Simulation summary

- Cr₂MnV(100) (space group #139), slab thickness = 8.0 Å: PBEsol electron work function 4.91 eV
- BiMg₈(100) (space group #139), slab thickness = 14.6 Å: HSE06 electron work function 3.43 eV
- Ge₂LaNiPd(100) (space group #129), slab thickness = 6.3 Å: SOGGA electron work function 3.80 eV
- MoTa₅(110) (space group #123), slab thickness = 4.6 Å: HSE06 electron work function 4.70 eV
- Cu₂GaPdSc₄(101̄0) (space group #166), slab thickness = 4.0 Å: r2SCAN electron work function 3.31 eV
- Sc2InN (space group Cmcm), (001) surface, 9.0 Å film: r2SCAN electron work function 3.37 eV
- LaAgCu (space group C2/m), (100) surface, 8.1 Å film: PBEsol electron work function 2.70 eV
- TiPt2Zn2 (space group C2/m), (001) surface, 13.3 Å film: HSE06 electron work function 4.57 eV
- L12 MnNi₃(311), slab thickness = 6.3 Å: vdW-DF electron work function 4.05 eV
- Hf4GeC2Bi (space group P-6m2), (11-20) surface, 6.7 Å film: r2SCAN electron work function 3.66 eV
- AsMnSe(001) (space group #14), slab thickness = 5.3 Å: PBEsol electron work function 4.69 eV
- WRh2Co, (100) film, about 8 Å thick ({0001} on the underlying hexagonal axes), with Cu for the outermost Co: GAM (remark: doubtful: a missing or small moment may come from starting with too little spin, or none) electron work function 4.95 eV
- CrMoN₄W₂(112̄0) (space group #187), slab thickness = 7.0 Å: PBEsol electron work function 4.49 eV
- CoFe₃Ta₂(101̄0) (space group #194), slab thickness = 12.2 Å: r2SCAN electron work function 4.41 eV
- GeMnTa(101̄0) (space group #189), slab thickness = 16.7 Å: HSE06 (remark: doubtful) electron work function 4.20 eV
- Hf₂In₅(100) (space group #127), slab thickness = 10.2 Å: r2SCAN electron work function 3.83 eV